GW (G₀W₀@r2SCAN) run on YTiSi2O7 (space group No. 5), H-on-O substitution (site 2 of 4), 14.3% H-doped finished: calculated maximum gap around the Fermi energy = 3.960 eV, calculated highest occupied to lowest unoccupied eigenvalue gap = 2.318 eV
DFT-r2SCAN run on KMgAgS2 (space group P2/c), neutral S-on-Ag antisite, 40-atom cell finished: calculated maximum gap around the Fermi energy = 2.091 eV, calculated highest occupied to lowest unoccupied eigenvalue gap = 0.533 eV